Computed values

Zr8C2O (C2/m), (110) surface / r2SCAN+rVV10 / work function 3.4 eV